Calculated properties

formula  space group  system  theory  remark  result
AgHgVO4  C2, #5  valence-band holes  HSE06 + SOC  -  S (600 K, doping 1e+18 cm⁻³) 733 μV K⁻¹; S (600 K, doping 1e+19 cm⁻³) 535 μV K⁻¹; S (600 K, doping 1e+20 cm⁻³) 337 μV K⁻¹; S (600 K, doping 1e+21 cm⁻³) 145 μV K⁻¹
zinc blende BeSe  F-43m, #216  electron transport  r2SCAN + SOC  -  S (600 K, doping 1e+18 cm⁻³) -558 μV K⁻¹; S (600 K, doping 1e+19 cm⁻³) -361 μV K⁻¹; S (600 K, doping 1e+20 cm⁻³) -176 μV K⁻¹; S (600 K, doping 1e+21 cm⁻³) -52 μV K⁻¹
Ba2Cu2TeSF2  P4mm, #99  electron transport  r2SCAN + SOC  -  S (600 K, doping 1e+18 cm⁻³) -500 μV K⁻¹; S (600 K, doping 1e+19 cm⁻³) -304 μV K⁻¹; S (600 K, doping 1e+20 cm⁻³) -130 μV K⁻¹; S (600 K, doping 1e+21 cm⁻³) -75 μV K⁻¹
hexagonal La2O2S  -  electron transport  HSE06 + SOC  -  S (600 K, doping 1e+18 cm⁻³) -653 μV K⁻¹; S (600 K, doping 1e+19 cm⁻³) -455 μV K⁻¹; S (600 K, doping 1e+20 cm⁻³) -267 μV K⁻¹; S (600 K, doping 1e+21 cm⁻³) -125 μV K⁻¹
DyAsO4  I41/amd  holes  HSE06 hybrid DFT  -  S (600 K, doping 1e+18 cm⁻³) 841 μV K⁻¹; S (600 K, doping 1e+19 cm⁻³) 642 μV K⁻¹; S (600 K, doping 1e+20 cm⁻³) 444 μV K⁻¹; S (600 K, doping 1e+21 cm⁻³) 249 μV K⁻¹
NbO2  I4_1/a, #88  electron transport  HSE06 + SOC  -  S (600 K, doping 1e+18 cm⁻³) -660 μV K⁻¹; S (600 K, doping 1e+19 cm⁻³) -463 μV K⁻¹; S (600 K, doping 1e+20 cm⁻³) -272 μV K⁻¹; S (600 K, doping 1e+21 cm⁻³) -113 μV K⁻¹
Li2B4O7  I4_1cd, #110  valence-band holes  r2SCAN + SOC  The holes are so heavy that they may hop rather than move in bands, which the calculation assumes  S (600 K, doping 1e+18 cm⁻³) 797 μV K⁻¹; S (600 K, doping 1e+19 cm⁻³) 599 μV K⁻¹; S (600 K, doping 1e+20 cm⁻³) 400 μV K⁻¹; S (600 K, doping 1e+21 cm⁻³) 197 μV K⁻¹
Ag3VO4  I-42m  electrons  r2SCAN + SOC  The undoped crystal's own electrons and holes change the coefficient by 10 μV/K or more up to 10¹⁸ per cm³ at 900 K, and the second set's often at heavier doping and lower temperature too. Those values hang on the gap, and on giving electrons and holes the same relaxation time. r2SCAN usually makes a gap too narrow. HSE06 gives these bands a gap of 1.98 eV  S (600 K, doping 1e+18 cm⁻³) -531 μV K⁻¹; S (600 K, doping 1e+19 cm⁻³) -336 μV K⁻¹; S (600 K, doping 1e+20 cm⁻³) -154 μV K⁻¹
CaPdTe  P6_3/mmc, #194  valence-band holes  r2SCAN + SOC  The undoped crystal's own electrons and holes change the coefficient by 10 μV/K or more up to 10¹⁸ per cm³ at 300 K, up to 10¹⁹ at 600 K and up to 10²⁰ at 900 K, and the second set's often at heavier doping and lower temperature too. Those values hang on the gap, and on giving electrons and holes the same relaxation time. r2SCAN usually makes a gap too narrow. HSE06 gives these bands a gap of 0.14 eV  S (600 K, doping 1e+18 cm⁻³) 42 μV K⁻¹; S (600 K, doping 1e+19 cm⁻³) 125 μV K⁻¹; S (600 K, doping 1e+20 cm⁻³) 98 μV K⁻¹
GeOF2  Pnna  holes  r2SCAN + SOC  The holes are so heavy that they may hop rather than move in bands, which the calculation assumes  S (600 K, doping 1e+18 cm⁻³) 882 μV K⁻¹; S (600 K, doping 1e+19 cm⁻³) 684 μV K⁻¹; S (600 K, doping 1e+20 cm⁻³) 485 μV K⁻¹; S (600 K, doping 1e+21 cm⁻³) 286 μV K⁻¹
Ga2Te5  Cmc2_1, #36  electron transport  HSE06 + SOC  -  S (600 K, doping 1e+18 cm⁻³) -610 μV K⁻¹; S (600 K, doping 1e+19 cm⁻³) -412 μV K⁻¹; S (600 K, doping 1e+20 cm⁻³) -215 μV K⁻¹; S (600 K, doping 1e+21 cm⁻³) -39 μV K⁻¹
Sr2ZnO3  Pnma, #62  electron transport  r2SCAN + SOC  -  S (600 K, doping 1e+18 cm⁻³) -448 μV K⁻¹; S (600 K, doping 1e+19 cm⁻³) -255 μV K⁻¹; S (600 K, doping 1e+20 cm⁻³) -95 μV K⁻¹
NaGaH3BP2O10  C2/c, #15  electron transport  HSE06 + SOC  -  S (600 K, doping 1e+18 cm⁻³) -497 μV K⁻¹; S (600 K, doping 1e+19 cm⁻³) -302 μV K⁻¹; S (600 K, doping 1e+20 cm⁻³) -127 μV K⁻¹
InGeSe  R-3m, #166  electron transport  r2SCAN + SOC  The undoped crystal's own electrons and holes change the coefficient by 10 μV/K or more up to 10¹⁸ per cm³ at 900 K, and the second set's often at heavier doping and lower temperature too. Those values hang on the gap, and on giving electrons and holes the same relaxation time. r2SCAN usually makes a gap too narrow. HSE06 gives these bands a gap of 0.72 eV  S (600 K, doping 1e+18 cm⁻³) -244 μV K⁻¹; S (600 K, doping 1e+19 cm⁻³) -101 μV K⁻¹
AgMgGaF6  P-31c  holes  r2SCAN + SOC  The holes are so heavy that they may hop rather than move in bands, which the calculation assumes  S (600 K, doping 1e+18 cm⁻³) 853 μV K⁻¹; S (600 K, doping 1e+19 cm⁻³) 654 μV K⁻¹; S (600 K, doping 1e+20 cm⁻³) 456 μV K⁻¹; S (600 K, doping 1e+21 cm⁻³) 256 μV K⁻¹
SrInAsO  P6_3mc, #186  valence-band holes  r2SCAN + SOC  -  S (600 K, doping 1e+18 cm⁻³) 529 μV K⁻¹; S (600 K, doping 1e+19 cm⁻³) 335 μV K⁻¹; S (600 K, doping 1e+20 cm⁻³) 171 μV K⁻¹; S (600 K, doping 1e+21 cm⁻³) 74 μV K⁻¹